First-principles data

an O vacancy near the Al₂O₃/As-terminated In₀.₅Ga₀.₅As(001) interface (1.0 Å into the amorphous Al2O3 from interface 1, the upper As-terminated (001) face of In0.5Ga0.5As against Al2O3, total charge 0, reaction: the O vacancy + H2 → 2 H on its cations) was studied in HSE06 (remark: one path at one site in one model; not checked against measurements), where its barrier for the forward reaction equals 0.63 eV.
Ta₃B₂ in P4/mbm was studied in r2SCAN + Boltzmann transport (remark: this method missed its lab check), where its electrical resistivity due to phonon scattering at 295 K, current along a equals 11.1 μΩ·cm, its ρ_c(295 K), phonon-limited equals 6.51 μΩ·cm and its ρ_ph,avg at 295 K (average over directions) equals 8.98 μΩ·cm.
Within r2SCAN, wurtzite Al0.75Sc0.25N with Ga on 16.7% of the cation sites ((0001) film at -3% biaxial strain, one quasi-random Al28Sc12Ga8N48 cell, single domain) (remark: not checked against measurements) is found to have an elastic modulus C11 of 358 GPa, an elastic modulus C12 of 172 GPa, an elastic modulus C13 of 132 GPa, an elastic modulus C33 of 338 GPa and an elastic modulus C44 of 81 GPa.
Within PBEsol on rescaled r2SCAN geometries, O bound to the Si vacancy in titanium disilicide (TiSi₂) in Fddd (O with 1 Si and 2 Ti neighbors, including Si vacancy formation, chemical potentials from gaseous O₂ for O and the pure element for Si) (remark: not checked against measurements) is found to have a heat of solution without zero-point correction of -0.14 eV and an energy of dissolution (r2SCAN ZPVE included) of -0.11 eV.
the loss of one O atom from adsorbed HCOOH to the Mo(110) surface, leaving CHOH* and O*, at a bromine precoverage of 5.3 atoms per nm² (periodic surface cell of 1.12 square nanometres) was studied in harmonic transition-state theory on optB88-vdW//rev-vdW-DF2 (remark: the same calculation in rev-vdW-DF2 missed its lab check on clean surfaces' barriers; the layer rearranges into a higher form than its reference, and a lower one may exist; an adsorbed state may be short-lived; the barrier may be too high, as the path starts above the reactants' lowest state), where its log10 k_b (s⁻¹ per site, unit coverages) at 300 °C equals 1.7.
The reaction O-Si(nPr)(OMe)2* + H → O-Si(nPr)(OMe)* + MeOH (ligand's removal by a hydrogen atom; following O-H* + Si(nPr)(OMe)3 → O-Si(nPr)(OMe)2* + MeOH; the grafted Si is bonded to one O of the surface) on hydroxylated (101) surface of α-cristobalite SiO₂, 4.9 OH nm⁻², all single silanols (1.63 nm² simulation cell) was studied in r2SCAN+rVV10, where its transition-state interatomic distance of the H–O bond made in the reaction equals 1.09 Å, its d(Si–O) at the TS (bond cleaved) equals 1.86 Å and its lower bound on the TS imaginary frequency equals 287 cm⁻¹.
atomic H adlayer on Si-terminated TaSi₂(101̄2) (periodic surface cell of 1.53 square nanometres) was studied in rev-vdW-DF2 (remark: the surface itself rearranges), where its Φ(θ = 15.7 nm⁻²) equals 4.63 eV, its mean atoms-in-molecules (Bader) net charge per adsorbate at 15.7 per square nanometre equals -0.56 e, its Φ(θ = 17.7 nm⁻²) equals 4.69 eV, its mean atoms-in-molecules (Bader) net charge per adsorbate at 17.7 per square nanometre equals -0.57 e, its Φ(θ = 21.6 nm⁻²) equals 4.69 eV and its mean atoms-in-molecules (Bader) net charge per adsorbate at 21.6 per square nanometre equals -0.58 e.
Within r2SCAN+rVV10, the reaction O-H* + Hf(NMe2)4 → O-Hf(NMe2)3* + HNMe2 (Hf(NMe2)4 = tetrakis(dimethylamido)hafnium) at a full inhibitor layer of 3-hexyne (bound by hexyne + H* → C6H11*; 2.7 per nm²) on amorphous TiO₂ with 4.1 OH per 100 Å² of surface (1.46 nm² periodic slab model) (remark: not checked against measurements; one patch of a glass that a learned potential made) is found to have a net reaction energy with reactants and products at infinite separation of -0.49 eV.
the Mn-substituted Σ5 (310)[001] STGB (Ru site) of CsCl-type RuAl (solute coverage of 3.55 nm⁻²) was studied in r2SCAN, where its smallest distance between an manganese atom and any aluminum atom equals 2.50 Å, its smallest distance between an manganese atom and any ruthenium atom equals 2.51 Å, its d_min(Mn-Mn) equals 2.98 Å, its net atomic charge of the Mn solute from Bader analysis equals 0.45 e, its grain boundary expansion relative to the clean boundary, measured along the boundary normal equals 0.03 Å and its magnetic moment of the Mn solute equals 3.78 μB.
Within HSE06 ΔSCF on r2SCAN+rVV10 geometries, a surface Zn atom (bonded to 3 O, and to C of the adsorbate; 1.5 Å below the adsorbate-free surface's top heavy atom) beside intact adsorbed MgCp2 on bare a-InGaZnO₄ (areal coverage of 0.86 per square nanometer) (remark: its lab check passed, but had no case like this; one small patch, and a learned potential made the glass; partly dissociated, with a bond stretched by over 18%; at best metastable, as a reacted form is lower) is found to have an E_B(Zn 2p3/2) − E_B(substrate Zn 2p3/2) of 0.18 eV.
Within HSE06, Cu on Ti's site in tetragonal SrTiO3 in I4/mcm (charge -1, spin 1, about C1 symmetry, nucleus: O with 1 Ti at 1.93 Å, 1 Cu at 1.97 Å and 4 Sr at 2.68 to 2.75 Å, 1.97 Å from the atom with the most spin, mean of 3 alike) (remark: some of the distortion may be the host's own) is found to have a p-orbital spin population in the atom's PAW sphere of 0.129 electrons.
A Si atom (bonded to 1 F at 1.58 Å and 3 O at 1.58 to 1.62 Å; bonded to the added F; 4.4 Å into the amorphous SiO2 from the interface) at an O vacancy with added F (charge 0; spin moment 1 μB; 3.8 Å into the amorphous SiO2 from the interface) in a stack of SiO₂/Si₀.₇₅Ge₀.₂₅(001) stack with the Si₀.₇₅Ge₀.₂₅ coherently strained to silicon was studied in HSE06 ΔSCF (remark: atoms' shifts narrowly missed their lab check; one small model of the interface; the alloy is an ordered stand-in; the mean of any spin-split line; the frozen core made Si's shifts 12% too large in test molecules; includes this model's interface dipole), where its Si 2p core-level shift relative to the mean binding energy inside defect-free Si₀.₇₅Ge₀.₂₅ equals 4.40 eV.
the aqueous reaction with reactants HF and Si(OH)₂(CH₂SiH₃)₂ and products SiH₃(CH₃) and SiF(OH)₂(CH₂SiH₃) (solutes in molecular (undissociated) form, 1 M in pure water, implicit solvation only) was studied in ωB97M-V/SMD//B3LYP-D4 (remark: checked against only a few measurements; the continuum hydrates HF too weakly), where its G(products) − G(reactants) at 25 °C equals -137.1 kJ/mol and its Δ_rE (electronic) equals -128.8 kJ/mol.
A substitutional osmium impurity at the hafnium site (Os_{Hf}) in monoclinic hafnium oxide in P2₁/c (net magnetization 2 μB (q = +2), 3 μB (q = +1)) was studied in DD-r2SCAN (remark: a lower electronic state was found; the carrier changes its orbital on the way; such barriers missed their lab check, and real ones can be far lower), where its Marcus-theory energy barrier to electron capture, initial charge +2 equals 1.85 eV.
a capacitor at V = 0 (film: wurtzite GaN (0001), both electrodes: CoSi₂ (111) with Si termination) (8-cation-layer film, CaF2-type CoSi₂ strained to the film lattice, abrupt monodomain model) was studied in PBEsol on r2SCAN+rVV10 geometries (remark: not checked against measurements; an electrode reconstructed; a band edge is near the Fermi level in r2SCAN+rVV10, so carriers may spill into the film), where its electric field in the film perpendicular to the interfaces (positive in the polarisation direction) equals 4.5 MV/cm.
Within r2SCAN, P21/c ZrO₂ with 12.5% of the cations replaced by Sc and 12.5% by Nb (zero stress, one Zr₂₄Sc₄Nb₄O₆₄ special quasirandom structure (SQS)) (remark: not checked against measurements) is found to have an energy referenced to the polar Pca21 structure of -50.1 meV per formula unit.
the gas-phase metathesis [NiCl₂(tmeda)] + AlH₃ → [NiHCl(tmeda)] + AlH₂Cl (tmeda: tetramethylethylenediamine) was studied in ωB97X-D3(BJ) (remark: a ground state's spin is unsure), where its Δ_rS(298 K, 1 bar) equals 23.0 J/(mol K) and its zero-point energy difference (products minus reactants) equals 2.0 kJ/mol.
The reaction Ru(EtCp)2 → C14H17Ru* + H* (by C-H scission; Ru(EtCp)2 = bis(ethylcyclopentadienyl)ruthenium) on bare Co(0001) (0.84 nm² cell) was studied in rev-vdW-DF2//r2SCAN+rVV10 (remark: r2SCAN+rVV10 missed its lab check on barriers; crowded by its periodic images; the saddle may be that of another motion), where its E_TS relative to the separated reactants equals -0.39 eV.
the gas-phase dissociative ionization e⁻ + HOF → OF⁺ + H + 2 e⁻ was studied in PBE0-D3(BJ)//ωB97X-D3(BJ) (remark: not checked against measurements), where its 0 K thermochemical threshold energy equals 16.60 eV.
Within PBE0-D3(BJ)//ωB97X-D3(BJ), dissociative electron attachment to gas-phase IrI₄ yielding I⁻ and IrI₃ (remark: not checked against measurements; a ground state's spin is unsure) is found to have a 0 K thermochemical threshold energy of -0.90 eV.
Within HSE06 ΔSCF on r2SCAN+rVV10 geometries, an N atom (in C6H18N3Zr; bonded to 2 C and Zr, and to Al of the surface; one of 2 alike) of reacted ZrCp(NMe2)3 (split into C6H18N3Zr (on Al and O) and C5H5 (on Al)) on clean α-Al₂O₃(0001) surface (areal coverage of 0.73 per square nanometer) (remark: not checked against measurements; other products may be lower) is found to have a N 1s core-level shift relative to N bonded to 2 C and Zr in gas-phase ZrCp(NMe2)3 of 0.95 eV.
the gas-phase ligand exchange WCl6 + Al(CH3)3 → W(CH3)Cl5 + Al(CH3)2Cl was studied in transition-state theory with Eckart tunneling on ωB97M-V//ωB97X-D3(BJ) (remark: not checked against measurements), where its decadic logarithm of the reaction rate constant in cm³ per molecule per second at 100 °C in the high-pressure limit equals -23.9, its decadic logarithm of the reaction rate constant in cm³ per molecule per second at 200 °C in the high-pressure limit equals -22.0, its decadic logarithm of the reaction rate constant in cm³ per molecule per second at 300 °C in the high-pressure limit equals -20.7 and its decadic logarithm of the reaction rate constant in cm³ per molecule per second at 400 °C in the high-pressure limit equals -19.8.
A free-standing 0.57 nm diameter [010] nanowire of PtSi in Pnma (6 atoms per repeat, as Pt3Si3, 300 K, current along the wire) was studied in r2SCAN (remark: not checked against measurements; magnetic here, unlike the bulk, perhaps spuriously; another spin state competes), where its conductance in the ballistic limit equals 2.86 G₀, its ballistic conductance per unit cross-sectional area equals 0.882 ×10¹⁵ S/m², its bulk-normalized ballistic conductance per area equals 2.05, its CRTA conductivity divided by the bulk value at identical τ equals 1.81 and its G↑/(G↑ + G↓) in the ballistic limit (↑ = majority spin) equals 47 %.
HCO* → CO* + H* on the Si-terminated CoSi₂(111) surface was studied in RPBE//rev-vdW-DF2, where its energy barrier for the surface reaction from the adsorbed initial state equals 0.91 eV.